Calculated properties

r2SCAN run on LaF3 [P63cm] finished: energy spacing of the two uppermost valence bands = 0.02 eV
r2SCAN run on BaLa5In4 [P4/mmm] finished: density of states at the Fermi level = 0.62 per eV per atom
HSE06 run on AgSnSbTe3 [P21/m] finished: calculated bandgap energy = 0.59 eV
r2SCAN run on tetragonal Ca6AgAl [I4/mmm] finished: λ at the reflectance dip = 420 nm, dip reflectance = 39 %